DFT results

| Compound | System | Theory | Bader charge of Mo (ground state) [e] | Bader charge of Mo (with the core hole, counting its charge) [e] | Range of the initial-state Mo 3d5/2 shifts over the like atoms (highest less lowest) [eV] |
|---|---|---|---|---|---|
| clean Mo(110) surface | surface Mo atom (bonded to 10 Mo, and to Cl and Hf of the adsorbate; 0.1 Å above the adsorbate-free surface's top heavy atom; one of 4 alike) beside intact adsorbed HfCl4, coverage 0.89 per nm² | r²SCAN on r²SCAN+rVV10 geometries | 0.07 | -0.37 | 0.33 |